DFT results

[HSE06+D3] ordered Hf0.5Zr0.5S0.5Se1.5 (Cm), 2D slab, 1L: calculated band gap = 1.35 eV
[DFT-r2SCAN] LaAuZn2Ge (I4mm), (100) surface, 8.5 Å film: mean distance to the nearest neighbour = 2.659 Å, distance between the film's outermost nuclei = 6.653 Å, shortest distance between two atoms = 2.446 Å
[DFT-r2SCAN] Hf3 O1 Zn1(110) surface (Cmcm), 6.4 Å thin film: work function = 3.57 eV
[DFT-PBEsol] Hg2Zn3CdS2Se4 (P1) (remark: doubtful: it relaxed to a cell whose proportions differ from the given one's by over 8%): bulk modulus = 61 GPa